First-principles data

- Mg substituting for Si at the coincidence CoSi2–bilayer graphene interface (Si-terminated CoSi2(111)), one solute atom per 1.10 nm², matched at 3:7 surface cells, rotated by 10.9°, graphene strained by 0.1% and 0.1%: r²SCAN+rVV10 (remark: not checked against measurements; an idealized interface, with no sites tried inside the graphene) free-surface segregation energy from a substitutional site in bulk CoSi2 (negative if bound) (solute on the CoSi2 fracture surface) -1.11 eV